Simulation summary

We ran LDA (VWN) on a film, in (110) orientation, of InAs (≈9-Å-thick layer) and found that its theoretical band gap is 0.75 eV.
We ran PBEsol on the (101) surface of collapsed tetragonal CaFe2As2 (I4/mmm) (11.0 Å film) (remark: doubtful) and found that its surface energy γ is 1.65 J/m^2.
We ran LDA on the α-MoB2(10-11) surface (P6/mmm, no. 191) (10.2-Å-thick slab) (remark: doubtful: it includes the strain energy of another functional's geometry) and found that its surface energy γ is 1.56 J/m^2.
We ran HSE06 on an I-for-Se substitution (site 1 of 3) in a sheet of Sb2Se3 (5.56% I doping) (remark: doubtful) and found that its electron affinity χ is 4.05 eV.
When GeSb2Te4 (R-3m, no. 166) is calculated with r²SCAN, the electronic density of states near the Fermi level (within about 0.4 eV) is 0.432 states/eV per atom.
When the AlGa5As6(010) surface (Cm, no. 8) (18.3-Å-thick slab) is calculated with PBE, the electron affinity χ is 4.15 eV.
When the TiSi3C4(11-20) surface (P3m1, no. 156) (4.7-Å-thick slab) is calculated with PBEsol, the average nearest-neighbour interatomic distance is 1.841 Å, the distance between the top and bottom atomic planes of the slab is 3.483 Å and the minimum distance between any two atoms is 1.781 Å.
We ran LDA on the TiIrSi2(001) surface (P2_1/m, no. 11) (18.1-Å-thick slab) and found that its electronic density of states near the Fermi level (within about 0.2 eV) is 0.538 states/eV per atom.
When In3PAsSb (Imm2) is calculated with r²SCAN, the atomic volume is 29.6 Å³/atom.
Experimentally, SiO2 (amorphous) has an ionisation energy of 9.4 eV. We ran PBE on the (0001) surface of low quartz (SiO2) (5.5-Å-thick slab) and found that its IP is 8.32 eV.
We ran PBE on Fe2PtNi (Pmmm, no. 47) and found that its formation energy per atom is -0.14 eV atom⁻¹.
When ZrTiSi4 (P2/c, no. 13) is calculated with PBEsol, the formation energy per atom is -0.64 eV atom⁻¹.